Relaxed structures from a DFT study of interstitial P in MgZn3Se4 (P-43m)

They can include metastable forms and reference structures, such as a clean host or a free molecule. Learned potentials proposed many of the starting structures, and made any amorphous part.

A periodic cell (Mg6PSe24Zn18, charge -3), relaxed in r2SCAN with forces of up to 0.14 eV/Å left:
49
Lattice="-5.7376 -5.7376 5.7376 -5.7376 5.7376 5.7376 -5.7376 0 -11.4751" pbc="T T T"
Zn -8.559 -0.016 -8.564
Se -9.982 -1.489 -7.169
Se -7.312 1.549 -7.103
Mg -5.759 0.001 -5.794
Zn -8.603 -3.198 -5.747
Mg -11.456 0.004 -5.685
Zn -8.616 3.276 -5.733
Se -9.901 1.545 -4.372
Se -7.231 -1.492 -4.309
Se -4.164 1.317 -4.247
Se -13.063 -1.269 -4.132
Se -10.32 -3.904 -4.014
Zn -11.265 3.15 -3.114
Zn -5.736 -2.844 -2.907
Zn -8.654 -0.018 -2.911
Zn -2.718 -0.081 -2.841
Zn -11.68 -2.606 -2.636
Zn -5.521 2.576 -2.62
Zn -14.435 0.077 -2.447
Se -12.62 1.85 -1.736
Se -9.879 4.476 -1.609
Se -7.197 -4.248 -1.522
Se -4.205 -1.527 -1.488
Se -7.225 1.312 -1.376
Se -10.06 -1.309 -1.32
Zn -8.736 2.866 -0.158
Zn -8.667 -2.897 -0.049
Mg -5.732 -0.167 0.003
P -14.339 -0.072 -0.015
Mg -16.869 0.055 -0.043
Mg -11.817 0.06 0.032
Se -1.42 -1.303 1.313
Se -7.281 4.182 1.314
Se -4.244 1.321 1.374
Se -10.081 1.458 1.408
Se -7.266 -1.529 1.486
Se -12.521 -1.746 1.801
Zn -14.243 0.083 2.439
Zn -5.96 2.573 2.615
Zn -8.758 -0.083 2.833
Zn -5.728 -2.843 2.897
Se -4.707 3.982 3.939
Se -7.316 1.31 4.242
Se -7.126 -4.278 4.316
Se -9.93 -1.556 4.417
Mg -11.474 0.008 5.735
Zn -8.542 2.834 5.781
Zn -8.462 -2.872 5.88
Se -10.007 1.483 7.256

A periodic cell (Mg6PSe24Zn18, charge -1), relaxed in r2SCAN:
49
Lattice="-5.7376 -5.7376 5.7376 -5.7376 5.7376 5.7376 -5.7376 0 -11.4751" pbc="T T T"
Se -7.177 1.495 -7.227
Mg -11.361 -5.629 -5.774
Zn -8.773 -2.566 -5.848
Mg -5.798 -0.011 -5.71
Zn -8.595 2.86 -5.721
P -10.504 -3.551 -4.693
Se -4.227 1.364 -4.275
Se -10.011 1.458 -4.274
Se -7.266 -1.439 -4.211
Zn -2.84 -0.068 -2.884
Zn -11.471 2.889 -2.931
Zn -5.814 -2.887 -2.83
Zn -11.435 -2.733 -2.79
Zn -8.68 -0.01 -2.791
Zn -5.582 2.645 -2.724
Se -4.284 -1.486 -1.476
Se -13.017 1.653 -1.522
Se -7.22 1.395 -1.377
Se -7.226 -4.253 -1.329
Se -10.133 -1.314 -1.295
Se -10.056 4.136 -1.312
Zn -8.713 -2.809 0.04
Mg -5.72 -0.051 0.041
Zn -8.649 2.739 0.111
Mg -11.865 0.095 0.156
Se -14.779 0.457 1.222
Se -4.223 1.517 1.35
Se -7.27 -1.444 1.478
Se -10.129 1.412 1.538
Se -7.199 4.199 1.464
Se -12.763 -1.805 1.613
Zn -2.772 0.114 2.712
Zn -5.689 2.816 2.828
Zn -5.772 -2.823 2.854
Zn -8.66 -0.001 2.898
Zn -14.084 -0.382 3.27
Se -4.31 -1.219 4.021
Se -7.228 -4.284 4.184
Se -7.223 1.483 4.241
Se -4.266 4.224 4.201
Se -10.004 -1.478 4.309
Zn -8.496 -2.813 5.712
Mg -5.748 0.017 5.712
Zn -8.574 2.901 5.722
Mg -11.459 -0.005 5.803
Se -7.129 4.333 7.115
Se -7.261 -1.338 7.226
Se -10.022 1.541 7.195
Zn -8.648 0.094 8.627

A periodic cell (Mg6PSe24Zn18, charge +1), relaxed in r2SCAN:
49
Lattice="-5.7376 -5.7376 5.7376 -5.7376 5.7376 5.7376 -5.7376 0 -11.4751" pbc="T T T"
Se -7.181 1.436 -7.321
Zn -8.574 -2.583 -5.882
Zn -8.686 2.693 -5.879
Mg -5.7 0.106 -5.755
Mg -11.381 -5.662 -5.656
Se -10.02 -3.83 -4.255
Se -7.2 -1.302 -4.277
Se -10.058 1.44 -4.281
Se -12.883 4.285 -4.283
Zn -5.593 -2.568 -2.894
Zn -11.594 2.733 -2.887
Zn -8.654 0.045 -2.82
Zn -2.689 0.049 -2.824
Zn -5.611 2.675 -2.799
Zn -8.637 4.7 -2.83
Zn -11.597 -2.6 -2.698
Se -13.11 1.484 -1.463
Se -7.217 -3.817 -1.448
Se -15.75 -1.437 -1.441
Se -4.156 -1.307 -1.424
Se -7.212 1.449 -1.41
Se -10.16 -1.212 -1.325
Se -10.19 3.99 -1.285
Zn -8.809 -2.61 0.117
Mg -5.723 0.032 0.053
Zn -8.584 2.758 0.138
Mg -11.774 0.177 0.276
Se -12.809 -1.941 1.328
Se -4.263 1.554 1.448
Se -7.177 4.312 1.42
Se -9.87 -4.319 1.474
Se -7.226 -1.398 1.511
Se -10.046 1.497 1.61
P -13.773 1.044 2.316
Zn -2.857 0.036 2.733
Zn -5.727 -2.818 2.842
Zn -8.614 0.03 2.941
Zn -5.729 2.932 2.855
Se -4.298 -1.324 4.154
Se -7.204 1.538 4.248
Se -7.107 -4.184 4.338
Se -10.054 -1.45 4.257
Mg -11.542 0.084 5.639
Zn -8.615 -2.803 5.726
Mg -5.784 0.031 5.698
Zn -8.573 2.917 5.721
Se -10.061 1.533 7.125
Se -7.259 -1.381 7.196
Zn -8.72 0.039 8.554

A periodic cell (Mg6PSe24Zn18, charge +3), relaxed in r2SCAN:
49
Lattice="-5.7376 -5.7376 5.7376 -5.7376 5.7376 5.7376 -5.7376 0 -11.4751" pbc="T T T"
Se -7 -1.3 -10.096
Zn -8.596 0.045 -8.529
Se -9.976 -1.406 -7.181
Se -7.169 1.507 -7.197
Zn -8.512 -2.806 -5.847
Mg -5.777 0.008 -5.704
Mg -11.447 0.056 -5.683
Zn -8.58 2.892 -5.724
P -12.198 -4.742 -4.752
Se -9.995 -4.291 -4.308
Se -12.901 -1.456 -4.265
Se -9.923 1.478 -4.268
Se -7.214 -1.502 -4.242
Zn -3.117 -0.117 -3.123
Zn -11.408 -2.76 -2.768
Zn -14.287 -0.032 -2.841
Zn -8.551 0.023 -2.842
Zn -11.245 2.856 -2.813
Se -12.891 1.529 -1.554
Se -7.221 -4.262 -1.488
Se -4.246 -1.482 -1.458
Se -15.726 -1.441 -1.445
Se -9.941 -1.411 -1.425
Se -7.162 1.496 -1.444
Se -9.955 4.299 -1.372
Zn -8.571 -2.853 -0.007
Mg -5.805 -0.051 0.019
Mg -11.454 0.063 -0.011
Zn -8.562 2.842 0.037
Se -12.903 -1.446 1.441
Se -4.171 1.36 1.351
Se -10.033 -4.199 1.457
Se -9.954 1.473 1.485
Se -7.183 -1.537 1.556
Se -7.119 4.265 1.572
Zn -11.472 2.812 2.829
Zn -5.39 2.771 2.771
Zn -11.48 -2.814 2.906
Zn -5.591 -2.808 2.885
Zn -14.268 -0.126 2.926
Zn -8.58 0.009 2.86
Se -7.101 1.551 4.237
Se -9.982 -1.419 4.282
Se -7.027 -4.336 4.436
Mg -6.814 4.48 4.433
Zn -8.773 2.633 5.625
Zn -8.634 -2.769 5.747
Mg -11.49 0.034 5.736
Se -9.978 1.44 7.258

A periodic cell (Mg6PSe24Zn18, charge +5), relaxed in r2SCAN:
49
Lattice="-5.7376 -5.7376 5.7376 -5.7376 5.7376 5.7376 -5.7376 0 -11.4751" pbc="T T T"
Se -6.856 -1.111 -10.11
Zn -8.57 0.191 -8.506
Se -9.893 -1.384 -7.218
Se -7.259 1.652 -7.156
Zn -8.423 -2.716 -5.819
Mg -5.829 0.097 -5.754
Mg -11.362 0.011 -5.649
P -11.209 -5.459 -5.493
Zn -8.521 2.95 -5.509
Se -9.931 -4.162 -4.221
Se -12.923 -1.377 -4.18
Se -7.16 -1.432 -4.219
Se -9.929 1.503 -4.226
Zn -3.385 -0.27 -3.352
Zn -8.545 0.031 -2.823
Zn -14.203 0.166 -2.815
Zn -11.222 2.924 -2.807
Zn -5.74 2.897 -2.778
Zn -11.513 -2.709 -2.727
Se -12.822 1.61 -1.5
Se -7.154 -4.246 -1.428
Se -4.241 -1.484 -1.448
Se -9.918 -1.444 -1.45
Se -7.172 1.489 -1.418
Se -9.963 4.384 -1.377
Se -15.823 -1.118 -1.139
Zn -8.539 -2.842 -0.004
Mg -11.402 0.046 -0.028
Mg -5.799 -0.049 0.029
Zn -8.66 2.81 -0.042
Se -10.069 -4.151 1.422
Se -4.194 1.413 1.392
Se -12.832 -1.378 1.527
Se -9.947 1.462 1.504
Se -7.211 4.27 1.533
Se -7.168 -1.534 1.562
Zn -5.961 2.451 2.477
Zn -8.635 -0.08 2.841
Zn -11.511 2.779 2.788
Zn -5.588 -2.761 2.903
Zn -14.198 -0.064 2.989
Se -9.925 -1.51 4.322
Se -7.16 1.469 4.313
Mg -7.219 4.35 4.333
Se -6.879 -4.339 4.6
Zn -9.057 2.373 5.474
Mg -11.47 -0.059 5.716
Zn -8.574 -2.738 5.89
Se -10.072 1.384 7.307

A periodic cell (Mg6PSe24Zn18, charge -2, atomic moments summing to 0.5 μB), relaxed in r2SCAN:
49
Lattice="-5.7376 -5.7376 5.7376 -5.7376 5.7376 5.7376 -5.7376 0 -11.4751" pbc="T T T"
Se -7.159 1.447 -7.311
Zn -8.742 -2.593 -5.843
Zn -8.606 2.762 -5.819
Mg -5.731 0.053 -5.729
P -10.328 -3.655 -4.583
Se -7.248 -1.349 -4.264
Se -10.049 1.462 -4.297
Zn -2.772 -0.022 -2.867
Zn -11.499 2.888 -2.905
Zn -5.82 -2.759 -2.816
Zn -11.384 -2.732 -2.786
Zn -8.696 0.002 -2.808
Zn -5.603 2.657 -2.7
Se -13.089 1.631 -1.562
Se -4.25 -1.407 -1.468
Se -7.257 1.409 -1.366
Se -7.299 -3.958 -1.339
Se -10.199 -1.204 -1.292
Se -10.1 4.131 -1.328
Mg -5.755 -0.038 0.037
Mg -16.994 0.083 0.038
Zn -8.744 -2.641 0.07
Zn -8.732 2.748 0.12
Mg -12.017 0.141 0.223
Se -12.69 -1.998 1.391
Se -14.638 0.321 1.414
Se -4.24 1.519 1.355
Se -9.904 -4.332 1.489
Se -7.231 4.185 1.472
Se -7.266 -1.374 1.56
Se -10.202 1.425 1.579
Zn -2.781 0.084 2.678
Zn -5.744 -2.851 2.824
Zn -5.715 2.833 2.826
Zn -8.706 0.036 2.94
Zn -13.702 -0.64 3.463
Se -4.303 -1.252 4.034
Se -7.135 -4.293 4.238
Se -4.26 4.218 4.188
Se -9.985 -1.5 4.335
Se -7.24 1.504 4.261
Mg -11.705 -0.034 5.565
Zn -8.471 -2.84 5.712
Mg -5.765 0.008 5.696
Zn -8.637 2.886 5.736
Se -10.125 1.456 7.09
Se -7.143 4.306 7.091
Se -7.236 -1.369 7.228
Zn -8.702 0.085 8.552

A periodic cell (Mg6PSe24Zn18, atomic moments summing to 0.5 μB), relaxed in r2SCAN with forces of up to 0.17 eV/Å left:
49
Lattice="-5.7376 -5.7376 5.7376 -5.7376 5.7376 5.7376 -5.7376 0 -11.4751" pbc="T T T"
Se -7.185 1.471 -7.206
Zn -8.686 -2.555 -5.953
Mg -5.758 0.002 -5.682
Zn -8.584 2.858 -5.714
P -10.387 -3.462 -4.607
Se -10.001 1.474 -4.261
Se -7.263 -1.45 -4.236
Se -4.207 1.391 -4.241
Zn -5.792 -2.896 -2.861
Zn -11.474 2.869 -2.897
Zn -11.579 -2.724 -2.777
Zn -8.654 -0.001 -2.815
Zn -2.815 -0.047 -2.836
Zn -5.607 2.684 -2.742
Se -4.287 -1.483 -1.48
Se -13 1.588 -1.484
Se -7.234 -4.277 -1.398
Se -10.079 -1.393 -1.375
Se -7.225 1.417 -1.399
Se -10.064 4.12 -1.29
Zn -8.674 -2.849 0.023
Mg -5.731 -0.04 0.021
Mg -11.665 0.037 0.076
Zn -8.619 2.75 0.129
Se -14.969 0.425 1.222
Se -4.244 1.523 1.353
Se -7.264 -1.452 1.462
Se -10.085 1.408 1.535
Se -7.195 4.23 1.482
Se -12.773 -1.714 1.58
Zn -2.804 0.131 2.716
Zn -5.762 -2.802 2.84
Zn -5.712 2.812 2.828
Zn -8.636 -0.015 2.898
Zn -14.12 -0.413 3.278
Se -4.319 -1.213 4.042
Se -7.23 1.488 4.246
Se -4.258 4.194 4.202
Se -7.185 -4.23 4.265
Se -10.019 -1.459 4.3
Zn -8.554 -2.776 5.734
Mg -5.752 0.055 5.722
Zn -8.596 2.892 5.724
Mg -11.47 0.01 5.793
Se -7.279 -1.312 7.228
Se -10.032 1.54 7.207
Se -7.17 4.301 7.166
Zn -8.681 0.091 8.642
Mg -11.445 -0.025 11.4

A periodic cell (Mg6PSe24Zn18, charge +2, atomic moments summing to 0.6 μB), relaxed in r2SCAN with forces of up to 0.11 eV/Å left:
49
Lattice="-5.7376 -5.7376 5.7376 -5.7376 5.7376 5.7376 -5.7376 0 -11.4751" pbc="T T T"
Se -7.182 -1.445 -10.006
Se -7.21 1.45 -7.284
Zn -8.571 -2.612 -5.882
Zn -8.719 2.729 -5.874
Mg -11.435 -5.712 -5.696
Mg -5.72 0.132 -5.737
Se -7.198 -1.332 -4.282
Se -10.054 1.475 -4.262
Se -10.034 -3.933 -4.197
Zn -5.581 -2.594 -2.913
Zn -11.6 2.781 -2.885
Zn -8.586 4.651 -2.887
Zn -8.623 0.072 -2.85
Zn -2.728 0.056 -2.805
Zn -5.601 2.718 -2.761
Zn -11.634 -2.61 -2.686
Se -7.27 -3.922 -1.452
Se -15.755 -1.427 -1.454
Se -13.084 1.483 -1.461
Se -10.094 -1.268 -1.387
Se -4.197 -1.329 -1.421
Se -7.222 1.485 -1.418
Se -10.155 4.089 -1.324
Zn -8.803 -2.62 0.146
Mg -5.739 0.047 0.051
Mg -11.629 0.151 0.129
Zn -8.585 2.808 0.131
Se -12.769 -1.866 1.295
Se -9.904 -4.298 1.493
Se -7.216 -1.409 1.509
Se -4.282 1.543 1.471
Se -7.199 4.325 1.45
Se -10.04 1.493 1.577
P -13.713 1.145 2.24
Zn -2.885 0.031 2.767
Zn -5.743 -2.845 2.861
Zn -8.601 0.029 2.935
Zn -5.745 2.929 2.864
Se -4.314 -1.352 4.191
Se -10.024 -1.444 4.274
Se -7.213 1.539 4.255
Se -7.138 -4.191 4.351
Mg -11.499 0.032 5.69
Mg -5.784 0.05 5.714
Zn -8.586 2.913 5.724
Zn -8.625 -2.821 5.761
Se -10.06 1.534 7.14
Se -7.25 -1.386 7.201
Zn -8.712 0.039 8.55

A periodic cell (Mg6PSe24Zn18, charge +4, atomic moments summing to 0.7 μB), relaxed in r2SCAN with forces of up to 0.10 eV/Å left:
49
Lattice="-5.7376 -5.7376 5.7376 -5.7376 5.7376 5.7376 -5.7376 0 -11.4751" pbc="T T T"
Se -6.877 -1.141 -10.11
Zn -8.519 0.145 -8.568
Se -9.889 -1.375 -7.222
Se -7.219 1.59 -7.164
Zn -8.478 -2.752 -5.786
Mg -11.384 0.044 -5.692
Mg -5.805 0.06 -5.736
Zn -8.589 2.905 -5.621
P -11.185 -5.433 -5.462
Se -12.901 -1.39 -4.24
Se -7.175 -1.442 -4.211
Se -9.957 1.499 -4.223
Se -9.965 -4.08 -4.113
Zn -3.31 -0.218 -3.338
Zn -14.266 0.035 -2.831
Zn -8.562 0.041 -2.828
Zn -11.286 2.902 -2.799
Zn -11.544 -2.661 -2.691
Se -12.906 1.563 -1.511
Se -7.175 -4.253 -1.421
Se -4.235 -1.458 -1.445
Se -9.939 -1.399 -1.41
Se -7.173 1.493 -1.427
Se -9.97 4.34 -1.372
Zn -8.555 -2.835 0.003
Mg -11.462 0.068 -0.001
Zn -8.634 2.801 -0.003
Mg -5.808 -0.023 0.055
Se -10.085 -4.137 1.435
Se -4.178 1.406 1.386
Se -12.924 -1.396 1.485
Se -9.977 1.47 1.512
Se -7.192 4.238 1.547
Se -7.174 -1.532 1.571
Zn -5.569 2.722 2.742
Zn -8.613 -0.033 2.847
Zn -11.512 2.797 2.828
Zn -11.514 -2.79 2.948
Zn -5.595 -2.778 2.926
Zn -14.252 -0.047 2.975
Se -9.929 -1.483 4.316
Se -7.146 1.51 4.265
Se -4.301 4.275 4.275
Mg -7.199 4.385 4.334
Se -6.898 -4.337 4.582
Zn -8.98 2.426 5.513
Mg -11.481 -0.045 5.74
Zn -8.555 -2.787 5.844
Se -10.053 1.402 7.298

A periodic cell (Mg6PSe24Zn18, atomic moments summing to 0.5 μB), relaxed in r2SCAN with forces of up to 0.12 eV/Å left:
49
Lattice="-5.7376 -5.7376 5.7376 -5.7376 5.7376 5.7376 -5.7376 0 -11.4751" pbc="T T T"
Zn -8.562 -0.105 -8.613
Se -9.982 -1.51 -7.196
Se -7.157 1.363 -7.212
Mg -11.414 -5.607 -5.719
Zn -8.567 -2.882 -5.721
Mg -11.472 -0.078 -5.72
Mg -5.686 -0.051 -5.709
Zn -8.46 2.685 -5.643
Se -9.981 1.375 -4.262
Se -9.954 -4.205 -4.182
Se -12.953 -1.486 -4.186
Se -7.167 -1.5 -4.246
Zn -11.382 2.916 -2.963
Zn -2.826 -0.04 -2.884
Zn -11.457 -2.876 -2.793
Zn -8.597 -0.087 -2.849
Zn -14.237 0.128 -2.839
Zn -5.667 2.782 -2.754
Se -4.243 -1.498 -1.515
Se -7.209 1.38 -1.456
Se -12.806 1.59 -1.481
Se -9.988 4.284 -1.526
Se -7.17 -4.275 -1.416
Se -10.01 -1.482 -1.407
P -14.958 -1.079 -0.754
Zn -8.733 2.752 -0.116
Zn -8.602 -2.889 0.026
Mg -5.733 -0.1 -0.023
Mg -11.528 -0.04 0.028
Se -7.378 4.165 1.311
Se -4.23 1.34 1.427
Se -9.981 -4.296 1.496
Se -7.209 -1.499 1.491
Se -10.027 1.397 1.474
Se -12.821 -1.545 1.615
Zn -6.002 2.494 2.592
Zn -5.721 -2.889 2.869
Zn -8.671 -0.1 2.88
Zn -14.256 -0.005 2.882
Zn -11.453 2.811 2.871
Se -5.081 4.519 3.465
Se -7.232 -4.224 4.283
Se -7.26 1.338 4.283
Se -10.024 -1.494 4.362
Zn -8.565 2.899 5.68
Zn -8.605 -2.864 5.786
Mg -11.482 -0.023 5.832
Se -7.131 4.278 7.123
Se -9.943 1.534 7.176

A periodic cell (Mg6PSe24Zn18, charge -1), relaxed in r2SCAN with forces of up to 0.15 eV/Å left:
49
Lattice="-5.7376 -5.7376 5.7376 -5.7376 5.7376 5.7376 -5.7376 0 -11.4751" pbc="T T T"
Se -7.069 1.791 -7.266
Se -9.085 -0.49 -6.946
Mg -11.398 -0.06 -5.775
Mg -6.097 -0.073 -5.812
Zn -8.783 -3.167 -5.661
Zn -8.675 2.863 -5.729
Se -4.427 1.355 -4.339
Se -7.309 -1.636 -4.191
Se -10.068 1.509 -4.192
Se -10.082 -4.483 -4.056
Zn -11.355 -2.682 -2.971
Zn -3.015 -0.086 -2.925
Zn -8.599 0.004 -2.882
Zn -5.755 2.824 -2.9
Zn -11.54 2.887 -2.821
Se -4.33 -1.555 -1.466
Se -12.983 1.422 -1.456
Se -7.226 1.468 -1.456
Se -7.263 -4.36 -1.398
Se -9.971 -1.406 -1.428
Se -10.128 4.208 -1.327
Zn -8.702 -2.952 0.012
Mg -11.541 -0.037 0.026
Mg -5.772 -0.049 -0.017
Zn -8.68 2.792 0.045
Se -4.312 1.573 1.309
Se -7.237 -1.548 1.429
Se -13.007 -1.492 1.518
Se -10.058 1.403 1.512
Se -7.263 4.219 1.462
Zn -2.612 0.367 2.502
Zn -5.738 -2.978 2.783
Zn -8.578 -0.043 2.834
Zn -11.555 2.779 2.923
Zn -5.747 2.857 2.856
Zn -14.403 -0.156 3.035
Se -7.341 -4.379 4.183
Se -10.022 -1.477 4.189
Se -7.169 1.413 4.231
Se -4.325 4.267 4.267
P -4.835 -2.206 4.709
Zn -8.553 -2.807 5.628
Mg -5.773 -5.703 5.695
Mg -11.491 -0.093 5.732
Zn -8.594 2.809 5.68
Se -9.998 1.392 7.122
Se -7.209 4.242 7.124
Se -7.262 -1.406 7.196
Zn -8.648 -0.029 8.621

A periodic cell (Mg6PSe24Zn18, charge -1), relaxed in r2SCAN with forces of up to 0.11 eV/Å left:
49
Lattice="-5.7376 -5.7376 5.7376 -5.7376 5.7376 5.7376 -5.7376 0 -11.4751" pbc="T T T"
Se -7.362 1.568 -7.286
Zn -8.883 3.077 -5.851
Zn -8.624 -2.836 -5.761
Mg -5.843 0.298 -5.664
Se -7.21 -1.397 -4.322
Se -10.036 1.543 -4.303
Se -10.105 -4.094 -4.249
Zn -5.801 -2.843 -2.913
Zn -8.61 0.046 -2.946
Zn -11.502 2.958 -2.911
Zn -11.55 -2.75 -2.83
Zn -2.687 -0.129 -2.806
Zn -5.444 2.615 -2.517
Se -12.975 1.574 -1.573
Se -7.26 -4.214 -1.476
Se -4.284 -1.474 -1.506
Se -9.989 -1.366 -1.519
Se -7.279 1.456 -1.399
Se -10.179 4.378 -1.386
Zn -8.675 -2.829 0.008
Mg -17.114 0.044 -0.012
Mg -11.625 -0.015 -0.027
Mg -5.785 -0.046 -0.022
Zn -8.779 2.893 -0.034
P -13.717 -0.856 1.019
Se -12.003 -2.35 1.191
Se -7.237 4.201 1.347
Se -1.461 -1.414 1.374
Se -4.273 1.436 1.366
Se -10.113 1.451 1.449
Se -7.256 -1.449 1.484
Se -9.761 -4.43 1.556
Zn -5.81 2.788 2.69
Zn -8.669 0.026 2.84
Zn -2.858 0.018 2.796
Zn -5.761 -2.828 2.87
Zn -14.479 0.041 2.95
Se -4.275 -1.417 4.224
Se -7.227 1.48 4.215
Se -7.168 -4.246 4.298
Se -9.944 -1.414 4.381
Mg -11.533 0.052 5.723
Mg -5.73 0.051 5.705
Zn -8.602 2.897 5.688
Zn -8.54 -2.84 5.783
Se -10.051 1.552 7.149
Se -7.22 -1.362 7.197
Zn -8.661 0.086 8.56
Se -10.224 -1.405 9.722

A periodic cell (Mg6PSe24Zn18, atomic moments summing to 0.5 μB), relaxed in r2SCAN with forces of up to 0.23 eV/Å left:
49
Lattice="-5.7376 -5.7376 5.7376 -5.7376 5.7376 5.7376 -5.7376 0 -11.4751" pbc="T T T"
Zn -8.532 0.046 -8.657
Se -9.883 -1.417 -7.266
Se -7.244 1.462 -7.107
Mg -5.792 -0.048 -5.693
Zn -8.71 2.862 -5.696
Zn -8.67 -2.78 -5.604
Se -4.316 1.44 -4.273
Se -12.922 4.28 -4.272
Se -7.227 -1.455 -4.152
Se -10.063 1.439 -4.184
Se -10.056 -4.207 -4.146
P -12.684 -1.187 -3.378
Zn -2.961 -0.152 -2.985
Zn -5.864 2.844 -2.967
Zn -5.759 -2.896 -2.802
Zn -8.636 -0.024 -2.774
Zn -11.537 2.869 -2.806
Zn -14.424 0.125 -2.683
Zn -11.318 -2.849 -2.505
Se -7.214 1.467 -1.454
Se -7.214 -4.286 -1.409
Se -4.305 -1.482 -1.426
Se -10.043 4.276 -1.449
Se -12.984 1.592 -1.293
Se -9.856 -1.431 -1.187
Mg -5.757 0.006 0.04
Zn -8.653 2.837 -0.03
Mg -11.506 0.039 0.074
Zn -8.497 -2.911 0.164
Se -7.226 4.222 1.392
Se -13.048 -1.445 1.45
Se -10.014 1.496 1.513
Se -4.275 1.515 1.465
Se -7.135 -1.468 1.575
Zn -5.68 -2.889 2.934
Zn -14.382 0.024 2.908
Zn -8.601 0 2.879
Zn -5.759 2.94 2.866
Se -7.271 -4.447 4.065
Se -10.164 -1.449 4.115
Se -7.227 1.534 4.243
Se -4.365 4.308 4.354
Zn -8.933 -3.098 5.349
Mg -5.656 0.105 5.607
Mg -5.802 -5.609 5.788
Mg -11.463 -0.01 5.758
Zn -8.603 2.889 5.759
Se -6.915 -2.035 6.098
Se -9.986 1.464 7.219

A periodic cell (Mg6PSe24Zn18, charge -1), relaxed in r2SCAN:
49
Lattice="-5.7376 -5.7376 5.7376 -5.7376 5.7376 5.7376 -5.7376 0 -11.4751" pbc="T T T"
Zn -8.526 -0.077 -8.615
Se -9.94 -1.486 -7.178
Se -7.148 1.374 -7.188
Zn -8.542 -2.863 -5.683
Mg -11.449 -0.073 -5.712
Mg -5.698 -0.035 -5.662
Zn -8.535 2.785 -5.737
Se -12.851 4.308 -4.357
Se -9.974 1.421 -4.281
Se -9.938 -4.193 -4.158
Se -12.906 -1.485 -4.197
Se -7.162 -1.486 -4.172
Se -4.267 1.453 -4.174
Zn -11.359 2.977 -2.975
Zn -11.445 -2.877 -2.79
Zn -8.627 -0.049 -2.833
Zn -2.816 -0.037 -2.819
Zn -14.077 0.106 -2.707
Zn -5.729 2.817 -2.731
Se -10 4.337 -1.513
Se -10 -1.484 -1.378
Se -4.252 -1.496 -1.448
Se -7.245 1.388 -1.411
Se -12.704 1.69 -1.424
P -15.027 -1.032 -0.93
Zn -8.843 2.729 -0.112
Mg -11.558 -0.053 0.037
Mg -5.759 -0.096 0.028
Mg -17.063 0.063 -0.03
Zn -8.604 -2.924 0.06
Se -7.522 4.122 1.317
Se -7.224 -1.513 1.544
Se -4.256 1.344 1.462
Se -10.08 1.37 1.527
Se -12.875 -1.528 1.619
Zn -6.077 2.468 2.631
Zn -5.69 -2.896 2.916
Zn -8.722 -0.132 2.932
Zn -14.235 0.041 2.931
Zn -11.474 2.8 2.965
Se -5.299 4.527 3.364
Se -7.226 -4.198 4.34
Se -7.306 1.29 4.324
Se -10.085 -1.498 4.43
Se -12.849 1.408 4.449
Zn -8.563 2.888 5.735
Zn -8.615 -2.85 5.823
Mg -11.432 -0.107 6.111
Se -9.853 1.528 7.29

A periodic cell (Mg6PSe24Zn18, charge -1), relaxed in r2SCAN:
49
Lattice="-5.7376 -5.7376 5.7376 -5.7376 5.7376 5.7376 -5.7376 0 -11.4751" pbc="T T T"
Se -7.215 1.389 -7.264
Mg -5.744 -0.076 -5.824
Zn -8.569 2.857 -5.819
Zn -8.731 -2.7 -5.642
Se -9.808 -4.501 -4.352
Se -4.254 1.368 -4.356
Se -9.961 1.493 -4.361
Se -7.195 -1.436 -4.244
Se -12.694 -0.475 -3.383
Zn -11.416 -3.191 -3.048
Zn -2.884 -0.123 -2.968
Zn -5.701 2.768 -2.956
Zn -8.656 -0.014 -2.903
Zn -11.489 2.841 -2.95
Se -9.969 -1.64 -1.59
Se -9.968 4.226 -1.552
Se -4.311 -1.545 -1.55
Se -7.219 1.434 -1.53
Se -13.017 1.766 -1.337
Mg -11.562 -0.078 -0.34
Zn -8.599 -2.938 -0.071
Mg -5.799 -0.089 -0.076
Zn -8.651 2.783 -0.06
Mg -0.038 -0.012 -0.035
Se -12.821 -1.553 1.339
Se -10.096 1.358 1.328
Se -7.292 -1.492 1.42
Se -4.377 1.363 1.427
Se -7.23 4.144 1.406
Zn -14.18 -0.161 2.802
Zn -8.712 -0.047 2.803
Zn -2.874 -0.041 2.785
Zn -11.499 2.768 2.78
Zn -5.856 -2.811 2.905
Zn -5.817 2.744 2.857
Se -7.263 -4.397 4.145
Se -10.043 -1.558 4.231
Se -4.29 -1.41 4.191
Se -12.905 1.373 4.237
Se -4.376 4.194 4.241
Se -7.305 1.375 4.258
Zn -8.688 -2.994 5.719
Mg -11.48 -0.096 5.73
Zn -8.657 2.827 5.705
Mg -5.811 -0.075 5.772
P -6.777 -2.219 6.646
Se -7.234 4.23 7.126
Se -10.182 1.553 7.169
Zn -8.992 0.321 8.854

A periodic cell (Mg6PSe24Zn18, charge -1), relaxed in r2SCAN with forces of up to 0.13 eV/Å left:
49
Lattice="-5.7376 -5.7376 5.7376 -5.7376 5.7376 5.7376 -5.7376 0 -11.4751" pbc="T T T"
Se -7.222 -1.371 -9.964
Zn -8.599 0.045 -8.538
Se -10.009 -1.387 -7.158
Se -7.169 1.543 -7.185
Mg -11.377 0.315 -5.821
Zn -8.594 -2.816 -5.717
Mg -5.737 0.057 -5.716
Zn -8.337 3.052 -5.619
Se -12.768 -1.351 -4.353
Se -9.975 -4.158 -4.177
Se -7.189 -1.412 -4.231
Se -9.854 1.563 -4.186
Zn -5.704 -2.831 -2.884
Zn -14.203 0.038 -2.932
Zn -11.402 2.99 -2.907
Zn -11.44 -2.768 -2.836
Zn -8.606 0.012 -2.802
Zn -2.801 0.026 -2.842
Zn -5.658 2.788 -2.703
Se -4.221 -1.448 -1.49
Se -12.849 1.646 -1.487
Se -9.986 4.38 -1.471
Se -7.147 -4.188 -1.423
Se -10.003 -1.414 -1.377
Se -7.193 1.436 -1.374
P -14.978 -0.877 -1.012
Zn -8.67 2.894 -0.057
Zn -8.598 -2.853 0.037
Mg -17.064 -0.015 0.023
Mg -11.569 0.044 0.003
Mg -5.689 -0.046 0.018
Se -7.272 4.327 1.344
Se -10.037 1.488 1.43
Se -4.191 1.456 1.392
Se -9.976 -4.259 1.517
Se -7.189 -1.479 1.496
Se -12.725 -1.407 1.742
Zn -6.025 2.625 2.496
Zn -8.788 -0.138 2.797
Zn -5.673 -2.84 2.909
Zn -14.284 0.094 2.903
Se -7.46 1.311 4.167
Se -7.099 -4.283 4.286
Se -9.975 -1.54 4.386
Se -5.221 3.377 4.537
Mg -11.411 0.052 5.75
Zn -8.546 2.902 5.723
Zn -8.429 -2.839 5.771
Se -9.952 1.52 7.218
